Calculated properties

| compound | case | theory | remark | stable defect charge at EF − EV = 0, with EV that of a-InGa₃Zn₂O₈ [e] | q at EF = E_CBM of amorphous InGa₃Zn₂O₈ [e] |
|---|---|---|---|---|---|
| oxygen vacancy (V_O) close to the interface between amorphous HfO₂ and amorphous InGa₃Zn₂O₈ | 6.3 Å into the amorphous InGa3Zn2O8 from interface 1 | DFT-r2SCAN | one site in one model; shallow levels aren't counted; a nearby site is lower; a lower state of another sort isn't counted; a lower structure may be missing | 2 | 0.00 |